Calculated properties

Boltzmann equation in r²SCAN gives PbAg$_{2}$O$_{2}$ (#15) (temperature: 300) an isotropic average of the lattice thermal conductivity at room temperature at the r2SCAN level of 2.36 W m⁻¹ K⁻¹, a lattice contribution to the thermal conductivity along the least conducting axis at room temperature, calculated by solving the BTE with the r²SCAN functional of 1.73 W m⁻¹ K⁻¹, a κ$_{L}$ anisotropy (max/min) at room temperature from the r²SCAN phonon BTE of 1.76, an average phonon broadening relative to mode frequency at room temperature from the BTE with the r2SCAN functional of 2.37 % and a fractional contribution of intermode tunnelling to κ$_{ph}$ at room temperature from the phonon Boltzmann equation in r2SCAN of 7.15 %.
r2SCAN predicts that ScSbO$_{4}$ (#109) has a mass per unit volume of 5.39 g/cm^3, an energy above the lowest-energy combination of other phases of 25 meV per atom and an E$_{coh}$ of 5.52 eV per atom.